We ran HISS on the (001) surface of La8Al2Ge [C2/m] (20.1 Å film) and found that its density of states within about 0.2 eV of the Fermi level is 0.678 states/eV per atom.